First-principles data

Task: estimate the HSE06 at r2SCAN's lattice result for the S$_\text{O}$-H$_\text{i}$ associate in monoclinic HfO$_{2}$ (charge -1, at a 3-fold site of O, C1 symmetry, local vibrational mode: the highest of 3).
Answer: harm. freq. 1614 cm^-1